Simulation summary

[DFT-r2SCAN] Li2Cu2TiS4 in I-42m: orientationally averaged effective hole mass (harmonic average) = 0.926 m₀
[DFT-PBEsol] ordered Mg0.5Zn0.5Se in Pmma (remark: doubtful): orientationally averaged effective hole mass (harmonic average) = 0.288 m₀
[r²SCAN+D4] LiAlS2 in P3m1: orientationally averaged effective hole mass (harmonic average) = 0.887 m₀
[DFT-PBEsol] Y2Se3 in P2_1/m: orientationally averaged effective hole mass (harmonic average) = 0.670 m₀, polycrystalline shear modulus in the Voigt-Reuss-Hill approximation = 19.20 GPa, VRH Young's modulus = 47.77 GPa, Voigt-Reuss-Hill Poisson ratio ν_VRH = 0.244, polycrystalline longitudinal sound velocity = 3.415 km/s
[DFT (LDA)] CsK2Na2H5 in C2/m: orientationally averaged effective hole mass (harmonic average) = 1.381 m₀
[DFT-r2SCAN] Ag2InGaF6 in C2/m (remark: doubtful: two programs disagree under PBEsol): orientationally averaged effective hole mass (harmonic average) = 1.236 m₀
[WC] LiCo2GaSe4 in I-42m (remark: doubtful): orientationally averaged effective hole mass (harmonic average) = 2.028 m₀
[DFT-PBEsol] CaTlSbBr5Cl in P1: orientationally averaged effective hole mass (harmonic average) = 1.329 m₀, polycrystalline shear modulus in the Voigt-Reuss-Hill approximation = 5.15 GPa, VRH Young's modulus = 13.85 GPa, max. Γ phonon freq. (computed cell) = 224.7 cm^-1, mixing enthalpy with respect to P312 CaTlSbCl6 and P312 CaTlSbBr6 = 0.263 meV atom⁻¹, Voigt-Reuss-Hill Poisson ratio ν_VRH = 0.345
[DFT (LDA)] Rb2MoOBr5 in I4mm (remark: doubtful: the gap is so narrow that the bands may be inverted): orientationally averaged effective hole mass (harmonic average) = 2.069 m₀
[revTPSS] HfZrTi2S8 in P3m1: orientationally averaged effective hole mass (harmonic average) = 0.715 m₀
[DFT-HSE06] LaBr2I in Cmcm (remark: doubtful: it relaxed to a cell whose proportions differ from the given one's by over 8%): orientationally averaged effective hole mass (harmonic average) = 0.980 m₀, polycrystalline shear modulus in the Voigt-Reuss-Hill approximation = 5.29 GPa, VRH Young's modulus = 13.26 GPa, Voigt-Reuss-Hill Poisson ratio ν_VRH = 0.254, polycrystalline longitudinal sound velocity = 1.856 km/s, isotropic aggregate VS = 1.065 km/s
[r²SCAN+D3(BJ)-ATM] ordered Sr0.75Ca0.25O in Cmmm: orientationally averaged effective hole mass (harmonic average) = 0.903 m₀
[WC] LuTeH in P-6m2: orientationally averaged effective hole mass (harmonic average) = 0.154 m₀
[r²SCAN+SOC] La2CCl2 in P-3m1: orientationally averaged effective hole mass (harmonic average) = 2.117 m₀
[r²SCAN+rVV10] KLi2Cu3P2 in R-3m (remark: doubtful: the gap is so narrow that the bands may be inverted): orientationally averaged effective hole mass (harmonic average) = 0.135 m₀
[DFT (LDA)] NbS2F2 in P-1 (remark: doubtful): orientationally averaged effective hole mass (harmonic average) = 3.515 m₀
[GLLB-SC] SnZrCl6 in R-3: orientationally averaged effective hole mass (harmonic average) = 1.184 m₀
[DFT-HSE06] CsLiCdO2 in C2/m (remark: doubtful): orientationally averaged effective hole mass (harmonic average) = 2.174 m₀
[SG4] Mg2CdSnS4 in R3m: orientationally averaged effective hole mass (harmonic average) = 0.673 m₀
[DFT-r2SCAN] La2C2N4ClF in Pm (remark: doubtful: two programs disagree under PBEsol): orientationally averaged effective hole mass (harmonic average) = 2.945 m₀
[r²SCAN+SOC] BaHfS3 in Cmmm: orientationally averaged effective hole mass (harmonic average) = 0.674 m₀
[DFT-r2SCAN] Fr2MoOI5 in I4mm (remark: not the ground state): orientationally averaged effective hole mass (harmonic average) = 0.883 m₀, largest local magnetic moment (spin contribution) = 0.463 Bohr magnetons
[DFT-r2SCAN] MgWO4 in Cmcm: orientationally averaged effective hole mass (harmonic average) = 1.416 m₀, polycrystalline shear modulus in the Voigt-Reuss-Hill approximation = 44.99 GPa, VRH Young's modulus = 109.9 GPa, Voigt-Reuss-Hill Poisson ratio ν_VRH = 0.222, polycrystalline longitudinal sound velocity = 4.693 km/s
[r²SCAN+D3(BJ)] La3H2FCl6 in Cm (remark: doubtful): orientationally averaged effective hole mass (harmonic average) = 4.290 m₀